DFT results

[MACE-MPA-0 (machine-learned potential)] zinc blende Sn0.5Ge0.5(110) slab, 6.5 Å thick hydrogen-passivated film: excess energy per unit surface area vs. the bulk and free H2 molecules = 0.385 J/m^2
[DFT (r2SCAN)] diamond cubic Si(110) slab, 9.7 Å thick hydrogen-passivated film (remark: doubtful: it includes the strain energy of another functional's geometry): excess energy per unit surface area vs. the bulk and free H2 molecules = 0.147 J/m^2
[PET-OMat-S (machine-learned potential)] orthorhombic Si3GeSn2(100) slab (Imm2, orthorhombic), 6.1 Å thick hydrogen-passivated film: excess energy per unit surface area vs. the bulk and free H2 molecules = 0.109 J/m^2
[DFT (PBE)] R8 Ge(11-20) slab, 16.0 Å thick hydrogen-passivated film (remark: doubtful: it includes the strain energy of another functional's geometry): excess energy per unit surface area vs. the bulk and free H2 molecules = 0.531 J/m^2
[DFT (r2SCAN)] trigonal SnSi2Ge3(11-20) slab (P3m1, trigonal), 6.1 Å thick hydrogen-passivated film: excess energy per unit surface area vs. the bulk and free H2 molecules = 0.208 J/m^2
[PBE+D3(BJ)] zinc blende SiC(110) slab, 6.2 Å thick hydrogen-passivated film: excess energy per unit surface area vs. the bulk and free H2 molecules = 0.187 J/m^2
[MACE-MPA-0 (machine-learned potential)] trigonal ordered Si0.5Ge0.25Sn0.25(11-20) slab (P3m1, trigonal), 8.1 Å thick hydrogen-passivated film: excess energy per unit surface area vs. the bulk and free H2 molecules = 0.144 J/m^2
[PET-OMAD-S (machine-learned potential)] trigonal ordered Si0.5Ge0.5(11-20) slab (P-3m1, trigonal), 4.0 Å thick hydrogen-passivated film: excess energy per unit surface area vs. the bulk and free H2 molecules = 0.218 J/m^2
[rev-vdW-DF2] cubic C(111) slab (Fd-3m, cubic), 8.2 Å thick hydrogen-passivated film: excess energy per unit surface area vs. the bulk and free H2 molecules = -0.545 J/m^2
[SevenNet-l3i5 (machine-learned potential)] SnGeSi4 (Imm2), (010) surface, 6.0 Å film, hydrogen-capped: excess energy per unit surface area vs. the bulk and free H2 molecules = 0.270 J/m^2
[DFT (PBE)] monoclinic ordered Ge0.2Si0.8(100) slab (C2/m, monoclinic), 5.6 Å thick hydrogen-passivated film: excess energy per unit surface area vs. the bulk and free H2 molecules = 0.251 J/m^2
[DFT (PBE)] Sn (P63/mmc), (0001) surface, 15.3 Å film, hydrogen-capped: excess energy per unit surface area vs. the bulk and free H2 molecules = 0.373 J/m^2
[DFT-LDA] rhombohedral ordered Sn0.25Si0.75(11-20) slab (R3m, rhombohedral), 6.1 Å thick hydrogen-passivated film (remark: doubtful: it includes the strain energy of another functional's geometry): excess energy per unit surface area vs. the bulk and free H2 molecules = 0.093 J/m^2
[LAK] zinc blende Si0.5Sn0.5(110) slab, 6.4 Å thick hydrogen-passivated film (remark: doubtful: it includes the strain energy of another functional's geometry): excess energy per unit surface area vs. the bulk and free H2 molecules = 0.216 J/m^2
[DFT (PBEsol)] orthorhombic Sn2SiGe3(100) slab (Imm2, orthorhombic), 4.2 Å thick hydrogen-passivated film: excess energy per unit surface area vs. the bulk and free H2 molecules = 0.339 J/m^2
[DFT-LDA] monoclinic ordered Sn0.25Si0.25Ge0.5(001) slab (C2/m, monoclinic), 21.3 Å thick hydrogen-passivated film (remark: doubtful: it includes the strain energy of another functional's geometry): excess energy per unit surface area vs. the bulk and free H2 molecules = 0.420 J/m^2
[DFT-LDA] orthorhombic Ge2Si(100) slab (Imma, orthorhombic), 5.9 Å thick hydrogen-passivated film (remark: doubtful: it includes the strain energy of another functional's geometry): excess energy per unit surface area vs. the bulk and free H2 molecules = 0.102 J/m^2